At the DFT (r2SCAN) level, ErTiGe (space group P4/nmm) shows an average Bader charge of Er of 1.43 e, an average Bader charge of Ti of 0.75 e and an average Bader charge of Ge of -2.18 e. According to DFT (r2SCAN), orthorhombic LaNi4Pt (space group Cmmm) has an average Bader charge of La of 1.56 e, an average Bader charge of Ni of -0.14 e and an average Bader charge of Pt of -0.98 e. According to r²SCAN+rVV10, monoclinic Ba6Bi2PN (space group P21/c) has an average Bader charge of Ba of 1.25 e, an average Bader charge of Bi of -1.85 e, an average Bader charge of P of -1.91 e and an average Bader charge of N of -1.90 e. According to r²SCAN+rVV10, triclinic C8H6N6O5 (space group P-1) has an average Bader charge of C of 0.41 e, an average Bader charge of H of 0.14 e, an average Bader charge of O of -0.61 e and an average Bader charge of N of -0.18 e. According to DFT (r2SCAN), orthorhombic La3Rh2Cu2Si4 (space group Immm) has an average Bader charge of La of 1.56 e, an average Bader charge of Rh of -1.24 e, an average Bader charge of Cu of -0.31 e and an average Bader charge of Si of -0.39 e. At the DFT (r2SCAN) level, tetragonal LaRu2Ge2 (space group I4/mmm) shows an average Bader charge of La of 1.60 e, an average Bader charge of Ru of -0.60 e and an average Bader charge of Ge of -0.20 e. At the r²SCAN+rVV10 level, monoclinic BaEuI4 (space group C2/c) shows an average Bader charge of Ba of 1.52 e, an average Bader charge of Eu of 1.48 e and an average Bader charge of I of -0.75 e. According to r²SCAN+rVV10, rhombohedral Bi2Po2S (space group R-3m) has an average Bader charge of Bi of 0.82 e, an average Bader charge of Po of -0.33 e and an average Bader charge of S of -0.99 e. According to DFT (r2SCAN), tetragonal Hf2MnSi2 (space group P4/mbm) has an average Bader charge of Hf of 1.40 e, an average Bader charge of Mn of 0.08 e and an average Bader charge of Si of -1.44 e. According to r²SCAN+rVV10, La4PtSe2S (space group P2/m) has an average Bader charge of La of 1.59 e, an average Bader charge of Pt of -1.96 e, an average Bader charge of Se of -1.44 e and an average Bader charge of S of -1.53 e. According to DFT (r2SCAN), orthorhombic YScAu6 (space group Pmm2) has an average Bader charge of Y of 1.85 e, an average Bader charge of Sc of 1.73 e and an average Bader charge of Au of -0.60 e. At the DFT (r2SCAN) level, Cs4U3Mo3O20 (space group P1) shows an average Bader charge of Cs of 0.92 e, an average Bader charge of U of 3.05 e, an average Bader charge of Mo of 2.72 e and an average Bader charge of O of -1.05 e. According to DFT (r2SCAN), Hf2CN (space group P4/mmm) has an average Bader charge of Hf of 2.07 e, an average Bader charge of C of -2.19 e and an average Bader charge of N of -1.96 e. At the DFT (r2SCAN) level, La3Rh7Zn2 (space group R-3m) shows an average Bader charge of La of 1.45 e, an average Bader charge of Rh of -0.67 e and an average Bader charge of Zn of 0.19 e. According to DFT (r2SCAN), cubic Y4PdZn (space group F-43m) has an average Bader charge of Y of 1.13 e, an average Bader charge of Pd of -2.47 e and an average Bader charge of Zn of -1.66 e. According to DFT (r2SCAN), monoclinic CuZn2AsO6 (space group C2/c) has an average Bader charge of Cu of 1.35 e, an average Bader charge of Zn of 1.38 e, an average Bader charge of As of 2.87 e and an average Bader charge of O of -1.16 e. At the DFT (r2SCAN) level, tetragonal La8Zn (space group I4/mmm) shows an average Bader charge of La of 0.15 e and an average Bader charge of Zn of -1.23 e. At the DFT (r2SCAN) level, monoclinic Sc3InO (space group Cm) shows an average Bader charge of Sc of 1.24 e, an average Bader charge of In of -2.07 e and an average Bader charge of O of -1.53 e. According to r²SCAN+rVV10, monoclinic RbCoNpS3 (space group P21/m) has an average Bader charge of Rb of 0.83 e, an average Bader charge of Co of 0.66 e, an average Bader charge of Np of 1.94 e and an average Bader charge of S of -1.14 e. According to r²SCAN+rVV10, orthorhombic Na2PbSnS4 (space group Pmn21) has an average Bader charge of Na of 0.86 e, an average Bader charge of Pb of 1.05 e, an average Bader charge of Sn of 1.61 e and an average Bader charge of S of -1.09 e. At the DFT (r2SCAN) level, monoclinic SrCa2Ni2 (space group C2/c) shows an average Bader charge of Sr of 1.22 e, an average Bader charge of Ca of 0.96 e and an average Bader charge of Ni of -1.57 e. At the DFT (r2SCAN) level, ScTa4Mn5 (space group P4/mmm) shows an average Bader charge of Sc of 1.24 e, an average Bader charge of Ta of 0.62 e and an average Bader charge of Mn of -0.75 e. According to DFT (r2SCAN), monoclinic MgCo3P2 (space group C2/m) has an average Bader charge of Mg of 1.68 e, an average Bader charge of Co of -0.04 e and an average Bader charge of P of -0.78 e. At the DFT (r2SCAN) level, orthorhombic Y2Cu3Si (space group Fmmm) shows an average Bader charge of Y of 1.72 e, an average Bader charge of Cu of -0.80 e and an average Bader charge of Si of -1.05 e.